DFT results

NiBa$_{4}$O$_{5}$ (space group I4/m), spin polarization neglected / r²SCAN / formation energy: -2.13 eV per atom
BiHf$_{6}$N$_{2}$ (space group C222$_{1}$) / r²SCAN / shear modulus: 89 GPa / Young's modulus: 224 GPa
Al$_{8}$Ga$_{8}$Mg$_{6}$GdLiO$_{32}$ (space group P1) / r²SCAN / volume: 9.8 Å³ per atom
NaSr4SnSe2S2 (space group P2/c) / HSE / calculated least direct gap: 1.90 eV / calculated band gap with spin-orbit coupling: 1.88 eV
Cu$_{2}$KRbTe$_{2}$ (space group P$\bar{3}$m1), point defect H$_{i}$ / the study of a defect (r2SCAN, against HSE06's band edges) / formation energy of interstitial H⁺ at the valence-band top: 1.65 eV
RhNaS$_{2}$(0001) surface (space group P$\bar{3}$m1) / r²SCAN (remark: may be polar) / surface energy: 1.26 J/m²
BiSr$_{4}$LiTe$_{3}$(012) surface (space group Pmmn) / r2SCAN+rVV10 / surface energy: 0.62 J/m²
CsGaSe2 (space group C2/c), carriers: holes / PBEsol, with the gap widened to HSE06's / electronic permittivity with the gap widened to HSE06's: 3.9 / static permittivity with the gap widened to HSE06's: 10.2
BaCa2(AsO4)2 (space group R-3), neutral O vacancy / HSE / change of the net moment by a vacancy: 0.00 μB
CuTi$_{24}$C$_{9}$N$_{12}$ (space group P$\bar{3}$m1), spin polarization neglected / r²SCAN / formation energy: -1.40 eV per atom
CuPt$_{2}$(001) surface (space group C2/m) / r2SCAN+rVV10 / surface energy: 2.02 J/m²
Pt$_{5}$Co$_{3}$(111) surface (space group Cmmm) / r²SCAN / surface energy: 2.01 J/m²